Simulation summary

Within hybrid DFT (HSE06), YBa2Cl7 [#14] is found to have a calculated lowest direct bandgap of 6.21 eV. Cd3Se2Br2 [#115] was studied in hybrid DFT (HSE06), where its calculated lowest direct bandgap equals 2.26 eV. Within hybrid DFT (HSE06), Ge2Br [#164] is found to have a calculated lowest direct bandgap of 0.92 eV. Within hybrid DFT (HSE06), Y4O5S [P-3m1] is found to have a calculated lowest direct bandgap of 4.56 eV. Within hybrid DFT (HSE06), Sr6Si2NH [#12] is found to have a calculated lowest direct bandgap of 0.99 eV. Within hybrid DFT (HSE06), Li2TiWO6 [Pnn2] is found to have a calculated lowest direct bandgap of 3.66 eV and a calculated band gap with SOC of 3.65 eV. Within hybrid DFT (HSE06), CrCsF6 [#148] is found to have a calculated lowest direct bandgap of 2.83 eV. Within DFT (r2SCAN), PbFCl-type calcium fluoride bromide is found to have a calculated lowest direct bandgap of 5.89 eV. Within hybrid DFT (HSE06), chalcopyrite-type LiPN2 is found to have a calculated lowest direct bandgap of 6.05 eV and a ρ of 2.96 g/cm3. Within hybrid DFT (HSE06), TiCaOF4 [#7] is found to have a calculated lowest direct bandgap of 5.76 eV. praseodymium oxyselenide [#38] was studied in hybrid DFT (HSE06) (remark: 4f levels left out), where its calculated lowest direct bandgap equals 3.64 eV. Within hybrid DFT (HSE06), L-antimony(III) oxide fluoride is found to have a calculated lowest direct bandgap of 4.88 eV.